Q: What does HSE06 hybrid DFT give for O_i defect in amorphous In-Ga-Zn oxide, cation ratio In:Ga:Zn = 3:1:2 (remark: a learned potential made the glass; not checked against measurements, and a related check on crystals missed)?
A: The σ[ε(0/-2)], site-to-site is 0.16 eV and the std. dev. among sites of the 0/-2 transition energy level w.r.t. the VBM is 0.16 eV.

Q: What does optB88-vdW//rev-vdW-DF2 give for C2H5(ads) → CH3CH(ads) + H(ads) on Si-terminated tetragonal WSi2(112) (remark: the same calculation in rev-vdW-DF2 missed its lab check; the barrier may be too low, as DFT didn't follow the whole path)?
A: The barrier height from the adsorbed reactant to the transition state is 1.61 eV.

Task: estimate the transition-state theory on rev-vdW-DF2//r2SCAN+rVV10 result for the reaction Ru(EtCp)2 → C14H17Ru* + H* (by C-H scission; Ru(EtCp)2 = bis(ethylcyclopentadienyl)ruthenium) at a full inhibitor layer of 1,3-dimethylimidazol-2-ylidene (bound by IMe → C5H7N2* + ½ H2; 3.4 per nm²) on clean (111) facet of Cu (1.48 nm² periodic slab, gas held at 10 Pa) (remark: not checked against measurements; an unconfirmed saddle; assumes that the H is carried off; the inhibitors move aside, over an unknown barrier; with estimated vibrations).
Answer: log10 of the site-normalised net rate (s⁻¹) at 150 °C, parallel reactions not considered -23.0, log10 of the site-normalised net rate (s⁻¹) at 250 °C, parallel reactions not considered -18.7 and log10 of the site-normalised net rate (s⁻¹) at 350 °C, parallel reactions not considered -15.8

Task: estimate the DD-RSH-CAM result for a Ca substitutional on Ga in beta-gallium(III) oxide (4i Wyckoff site, 6 O neighbours, mean distance 2.00 Å) (remark: a lower state may be missing; this method missed its lab check on levels).
Answer: PL band width W(300 K) for electron capture by the 0 state 0.72 eV